Simulation summary

An N atom (in C11H24HfN3; bonded to 2 C and Hf; accepting an H bond from O) of reacted HfCp(NMe2)3 (turned into C11H24HfN3 (with H from the slab, on Hf and O)) on hydroxyl-covered monoclinic HfO₂(001) with a bridging OH density of 7.6 × 10¹⁴ cm⁻² (θ = 0.95 nm⁻²) was studied in HSE06 ΔSCF on r²SCAN+rVV10 geometries (remark: not checked against measurements; other products may be lower), where its core-level N 1s binding-energy shift relative to N bonded to 2 C and Hf in gaseous HfCp(NMe2)3, a mean over 3 such atoms equals 0.59 eV.